First-principles data

DFT-PBEsol gives Cu on Co's site in CoSi2 (Fm-3m) (remark: not checked against measurements) a formation energy relative to that of Cu's most stable site (extreme Co-rich limit, where a native defect costs no energy) of 0.00 eV, a formation energy relative to that of Cu's most stable site (extreme Si-rich limit, where a native defect costs no energy) of 0.00 eV and a formation energy relative to that of Cu's most stable site (chemical potentials midway between their two extremes) of 0.00 eV.

DFT-r2SCAN predicts that Cu at the Mo position (Cu<sub>Mo</sub>) in Mo<sub>3</sub>Si (Pm-3n) (remark: not checked against measurements) has a formation energy relative to that of Cu's most stable site (extreme Mo-rich limit, where a native defect costs no energy) of 2.94 eV, a formation energy relative to that of Cu's most stable site (extreme Si-rich limit, where a native defect costs no energy) of 0.00 eV and a formation energy relative to that of Cu's most stable site (chemical potentials midway between their two extremes) of 1.00 eV.